{"formula": "hexagonal PtSn(10-10) on a cubic LaPb3(110) substrate", "xc": "r2SCAN+rVV10", "work of separation W_sep [J/m2]": 1.57, "shortest nearest-neighbor distance across the interface [Å]": 2.78, "contact potential difference Φ(PtSn) − Φ(LaPb3) [eV]": 0.572}
{"formula": "hexagonal SrAg5(0001) on a face-centered cubic Ag(111) substrate", "xc": "r2SCAN+rVV10", "work of separation W_sep [J/m2]": 2.08, "shortest nearest-neighbor distance across the interface [Å]": 2.83, "contact potential difference Φ(SrAg5) − Φ(Ag) [eV]": -0.315}
{"formula": "tetragonal AlInP2(100) [zincblende (110)] on an orthorhombic Ca2SnO4(101) substrate", "xc": "r2SCAN+rVV10", "work of separation W_sep [J/m2]": 1.35, "shortest nearest-neighbor distance across the interface [Å]": 1.74, "dipole-induced potential shift at the interface [eV]": 1.94}
{"formula": "bcc Li(110) on a L10 MnPt(101) substrate, lattice match 3", "xc": "r2SCAN+rVV10", "work of separation W_sep [J/m2]": 2.30, "shortest nearest-neighbor distance across the interface [Å]": 2.56, "contact potential difference Φ(Li) − Φ(MnPt) [eV]": -1.77}
{"formula": "fcc Pt(100) on a C-type Lu2O3(100) substrate", "xc": "r2SCAN+rVV10", "remark": "this method failed a lab check: work of separation", "work of separation W_sep [J/m2]": 1.70}
{"formula": "tetragonal AcOBr(001) on a monoclinic Ga2O3(100) substrate", "xc": "r2SCAN+rVV10", "work of separation W_sep [J/m2]": 0.292, "shortest nearest-neighbor distance across the interface [Å]": 3.00, "dipole-induced potential shift at the interface [eV]": -0.331}
{"formula": "orthorhombic SrNbO3(010) on a cubic LaCd(100) substrate", "xc": "r2SCAN+rVV10", "work of separation W_sep [J/m2]": 2.89, "shortest nearest-neighbor distance across the interface [Å]": 2.66, "contact potential difference Φ(SrNbO3) − Φ(LaCd) [eV]": -1.07}
{"formula": "orthorhombic BaAg2(112) on a SiC(110) [F-43m] substrate", "xc": "r2SCAN+rVV10", "remark": "this method failed a lab check: work of separation", "work of separation W_sep [J/m2]": 1.72}
{"formula": "hexagonal GaN(0001)A on a rhombohedral YOF(0001) substrate", "xc": "r2SCAN+rVV10", "work of separation W_sep [J/m2]": 1.46, "shortest nearest-neighbor distance across the interface [Å]": 1.85, "dipole-induced potential shift at the interface [eV]": 0.272}
{"formula": "P63/mmc Be(0001) on R-3m Bi2Te3(0001)", "xc": "r2SCAN+rVV10", "remark": "this method failed a lab check: work of separation", "work of separation W_sep [J/m2]": 0.281}
{"formula": "tetragonal SnO(001) on a kesterite Cu2ZnSnS4(100) substrate", "xc": "r2SCAN+rVV10", "work of separation W_sep [J/m2]": 0.479, "shortest nearest-neighbor distance across the interface [Å]": 2.45, "dipole-induced potential shift at the interface [eV]": -0.929}
{"formula": "trigonal TiSe2(0001) on a monoclinic Ta6S(10-1) substrate", "xc": "r2SCAN+rVV10", "work of separation W_sep [J/m2]": 1.79, "shortest nearest-neighbor distance across the interface [Å]": 2.51, "contact potential difference Φ(TiSe2) − Φ(Ta6S) [eV]": 1.55}